DFT results

Calculations on LiGaI4 in P21/c with r²SCAN+SOC yield a hole-band spin splitting of 0.00 meV, a k-linear spin-splitting coefficient of the valence band of 0.00 eV Å, a spin-splitting energy ΔE (CB) of 0.00 meV and a linear spin-splitting coefficient of the conduction band of 0.00 eV Å. With r2SCAN, we obtain for MgCr2V2S8 in Imm2 a saturation magnetic polarisation J_s of 0.38 T. Calculations on MgNiIn2 in Cmcm with r2SCAN yield a bulk modulus B_0 of 77 GPa. Calculations on Tl2TiCl2F4 in C2/m with r²SCAN shifted to the HSE06 gap yield a 589 nm refractive index for polarization 25° off the c-axis of 1.90, a refractive index n_b at 589 nm of 1.95 and a n (λ = 589 nm, E at 21° to a) of 2.02. With r2SCAN, we obtain for LiNi2Sn in Fm-3m an average Bader charge of Li of 0.84 e, an average Bader charge of Ni of -0.45 e and an average Bader charge of Sn of 0.06 e. Calculations on LaScPd5Si2 in P4/mmm with r2SCAN yield an occupation n_4d per Pd atom of 9.3, a palladium 4d band centre (filled states only, Fermi level at zero) of -3.56 eV, an occupation n_3p per Si atom of 3.0 and a silicon 3p band centre (filled states only, Fermi level at zero) of -3.85 eV. With HSE06, we obtain for ordered Rb1.5Li0.5Se in Ibam a calculated band gap E_g of 2.66 eV. With r2SCAN, we obtain for CuAu5Al in Cmcm a calculated band gap E_g of 0.00 eV. With r2SCAN, we obtain for V2Sn in I4/mmm a V spin moment magnitude (with SOC) of 1.72 Bohr magnetons. Calculations on RbNa2SbBr6 in R3 with r²SCAN shifted to the HSE06 gap+SOC yield a RI (long-wavelength limit) of 1.95, a high-frequency dielectric constant of 3.78, an optical constant n at 589 nm of 2.05, a Δn (long-wavelength limit) of 0.005, a birefringence at 589 nm of 0.011 and a reciprocal dispersive power of 12. With r2SCAN, we obtain for Tl2CrO4 in C2/m a conduction-band density-of-states effective mass of 3.4 m₀, an effective density of states in the conduction band at room temperature of 1.6e+20 per cm³, an energy separation to the next conduction band of 0.04 eV, an effective mass of a hole (m*_h) of 1.8 m₀, a valence-band density-of-states effective mass of 2.1 m₀ and a N_v at room temperature of 7.8e+19 per cm³. With r2SCAN, we obtain for CsNaSi2O5 in Pna21 an average Bader volume of Cs of 35.7 Å^3, an average Bader volume of Na of 9.0 Å^3, an average Bader volume of Si of 2.8 Å^3 and an average Bader volume of O of 18.2 Å^3. Calculations on Li2Ba2UO6 in R-3m with r2SCAN yield a formation energy from the elements of -2.97 eV per atom. Calculations on Na2MnO2 in C2/c with r²SCAN+U yield an average Bader charge of Na of 0.84 e, an average Bader charge of Mn of 1.33 e and an average Bader charge of O of -1.51 e. With r²SCAN+rVV10, we obtain for CuIBr5 in P-1 a Cu spin moment magnitude (with SOC) of 0.39 Bohr magnetons. With r2SCAN, we obtain for Sr5Pb3 in I4/mcm an average Bader charge of Sr of 1.28 e and an average Bader charge of Pb of -2.14 e. With r2SCAN, we obtain for TlCr3S5 in C2/m a ratio of bulk modulus to shear modulus of 1.63, a speed of longitudinal sound waves of 4.58 km/s, a sound velocity v_T (shear mode) of 2.66 km/s, a Debye velocity of 2.96 km/s, a Debye temperature θ_D of 329 K and a minimum lattice thermal conductivity κ_min of 0.77 W/(m·K). With r2SCAN, we obtain for Nb3Rh2Pd in P4/mmm an average Bader volume of Nb of 13.9 Å^3, an average Bader volume of Rh of 17.5 Å^3 and an average Bader volume of Pd of 18.1 Å^3. With r²SCAN+rVV10, we obtain for Sr3BiN in P63/mmc a rate of change of the band gap with pressure of 87.2 meV/GPa, a calculated band-gap deformation potential dE_g/d ln V of -2.99 eV, a calculated hydrostatic deformation potential of the lowest direct gap (dE/d ln V) of -2.99 eV and a bulk modulus of 34.4 GPa. Calculations on Ni5AsSe2 in I4/mmm with r²SCAN+rVV10 yield a principal EFG component V_zz at the As site of -0.67 ×10²¹ V/m², a (V_xx − V_yy)/V_zz at the As site of 0.00, a size of the As NMR quadrupolar coupling C_Q of 5.04 MHz, a max. NQR freq. (As) of 2.52 MHz, a principal EFG component V_zz at the Se site of -0.73 ×10²¹ V/m² and a (V_xx − V_yy)/V_zz at the Se site of 0.00. Calculations on Ni6RhGe in C2/m with r2SCAN yield a total magnetic moment per atom of 0.46 Bohr magnetons per atom. Calculations on LaSi2 in P6/mmm with r2SCAN yield a partial DOS of La 5d states at E_F per eV and La atom of 0.66, a partial DOS of La 4f states at E_F per eV and La atom of 0.23 and a partial DOS of Si 3p states at E_F per eV and Si atom of 0.37. With r²SCAN+rVV10, we obtain for Rb3U2PuS6 in C2/m a saturation magnetic polarisation J_s of 0.38 T and a DOS spin polarization at E_F of 100 %. Calculations on C8H10N4OS2 in P21 with HSE06 yield a calculated band gap E_g of 2.35 eV. Calculations on Ba2CaPd9 in R-3m with r2SCAN yield a slope of ln(magnetic moment) vs. ln(volume) of 13.9 and a bulk modulus of 97.2 GPa. With r2SCAN, we obtain for Y2RuIrGa in Imm2 an atomic volume of 20.0 Å³ per atom. With r²SCAN+rVV10, we obtain for Cs3KPu2Br9 in C2/m an atomic volume of 40.3 Å³ per atom. With r2SCAN, we obtain for La11Zn4In9 in Cmmm a partial DOS of La 5d states at E_F per eV and La atom of 0.81, a partial DOS of La 4f states at E_F per eV and La atom of 0.080, a partial DOS of Zn 3d states at E_F per eV and Zn atom of 0.012, a partial DOS of In 5s states at E_F per eV and In atom of 0.025 and a partial DOS of In 5p states at E_F per eV and In atom of 0.29. Calculations on Li2MnSiO4 in Pmn21 with r²SCAN+U yield an elastic modulus c11 of 206 GPa, an elastic modulus c12 of 78.4 GPa, an elastic modulus c13 of 74.2 GPa, an elastic modulus c22 of 132 GPa, an elastic modulus c23 of 43.7 GPa and an elastic modulus c33 of 156 GPa. Calculations on Hf2ZrRu3 in P-3m1 with r2SCAN yield an absorption cross section per particle volume (C_abs/V) for a small sphere immersed in water, 400 to 700 nm of 11 μm²/μm³ and an absorption cross section per particle volume (C_abs/V) for a small sphere immersed in water, 700 to 1350 nm of 4.7 μm²/μm³. With r²SCAN+SOC, we obtain for CsRbNaSb in P-3m1 a hole-band spin splitting of 0.00 meV, a k-linear spin-splitting coefficient of the valence band of 0.00 eV Å, a spin-splitting energy ΔE (CB) of 0.00 meV and a linear spin-splitting coefficient of the conduction band of 0.00 eV Å. Calculations on LaZnAl3 in I-4m2 with r2SCAN yield a ħω_p (intraband, unscreened) of 3.51 eV, a minimum unscreened plasma energy over polarizations of 3.17 eV, a lowest-energy plasmon of 13.30 eV, an opaque-surface solar absorptance α_sol of 38 %, a luminous transmittance T_lum for a 10 nm thin film of 16 % and a width of the photon-energy range with hyperbolic dispersion of 0.00 eV.